Calculated properties

Calculations on monoclinic Ti13Mn5Cu6O4 in #12 with r²SCAN yield a net magnetization of 0.27 μB per atom. Calculations on hexagonal FeNiGe with r²SCAN yield a bulk modulus B of 170 GPa. With r²SCAN, we obtain for the (001) surface of CoNi6Ga in P4/mmm a surface energy σ of 2.34 J/m^2. Calculations on monoclinic ZnRh2O5 in #9 with r²SCAN (remark: the magnetic order is undecided) yield a largest site-resolved magnetic moment of 0.40 μ_B, a μ0M of 0.25 T, an absolute value of the spin polarization at EF of 16 % and a magnetic energy difference ΔE = E_other − EFM (lowest-energy other order) of 2 meV per magnetic atom. Calculations on the (010) surface of MnCo5Al6 in Cmmm with r²SCAN yield a surface energy σ of 2.08 J/m^2. With r²SCAN, we obtain for HgZnAs2 in P42/m a bulk modulus B of 47 GPa. With r2SCAN+rVV10, we obtain for orthorhombic BBi (boron bismuthide) in #67 a net magnetization of 0.00 μB per atom. With r2SCAN+rVV10, we obtain for Nb2Te3 in Cmc21 (no spin) a V/N of 25.2 A^3/atom.